Within PBE0-D3(BJ)//ωB97X-D3(BJ), the gas-phase dissociative electron attachment e⁻ + MoOF3 → MoF3⁻ + O (remark: not checked against measurements; a ground state's spin is unsure) is found to have a thermochemical threshold energy at 0 K of 4.59 eV.

the gas-phase reaction RhCp(CO)2 + H2 → RhH(CO)2 + CpH was studied in CCSD(T)//PBE0-D3(BJ) (remark: not checked against measurements; the saddle lies below the separated products; oxidative addition wasn't searched), where its activation enthalpy at 298 K (one step, from separated reactants) equals 160.7 kJ/mol.

Within DD-RSH-CAM + a hydrogenic model with r2SCAN's band mass, an aluminum-on-cadmium substitution (AlCd) in cubic cadmium sulphide (F-43m, #216) (remark: this method missed its lab check) is found to have a transition level above valence band (+1/0) of 2.65 eV and a transition level below conduction band (+1/0) of 0.03 eV. When CdS (P63mc) is measured, the defect level below the conduction band is 0.03 eV (for Al, donor, on Cd site) and the defect level below the conduction band is 0.03 eV (for Al, donor, Cd site).

Within PBE0-D3(BJ)/SMD//B3LYP-D4, the aqueous cleavage of the Si-H bond of Si(OSiH3)2(SiH3)-H (a cluster model of silicon's native oxide) by OH⁻ (3 further explicit waters, etchant at 1 mol/L, associative path) (remark: this method missed its lab check) is found to have a Gibbs energy barrier at 25 °C (largest rise from the reactants or any minimum reached first) of 41.6 kJ/mol and a log10 of the Eyring rate per bond in s⁻¹ (25 °C, 1 mol/L of etchant) of 5.5.